DFT results

[TASK] a C vacancy near the interface of nitrided SiO2 on the polar faces of 4H-SiC, 1.3 Å into the 4H-SiC from interface 1, the Si face, (0001), of 4H-SiC against nitrided SiO2, at a site bonded to 4 Si (remark: one site in one model; shallow levels aren't counted; the defect moves or rebonds away from this site): favored charge state with the Fermi energy at the 4H-SiC VBM = 2 e, q at E_F = E_CBM (4H-SiC) = -2 e